Simulation summary

r2SCAN+rVV10 predicts that a vacuum-separated ZrO2 (100) slab containing 8 cation planes and constructed from the tetragonal structure (space group P42/nmc) (indexed on a 3.6 × 3.6 × 5.2 Å cell, with 1 × (O replaced by 2 Cl) on each face per 37 Å² cell) (remark: not checked against measurements; rough, as the bare film leaves this phase) has a reaction energy relative to the bare film per O replaced by 2 Cl, consuming HCl and releasing H2O (negative if favorable) of -2.130 eV. r2SCAN+rVV10 gives a free-standing (001) film of 6 cation layers cut from polar orthorhombic (Pca21) Hf0.5Zr0.5O2 (polar axis c, Hf and Zr in alternate planes, with 2 × (O replaced by NH) on each face per 26 Å² cell, faces named by its polarization as cut) (remark: not checked against measurements; the film left that phase as it relaxed, and what it became depends on the search; rough, as the bare film leaves this phase) a reaction energy ΔE per replacement of O with NH on the pristine film, consuming NH3 and releasing H2O (negative if favourable) of 0.947 eV.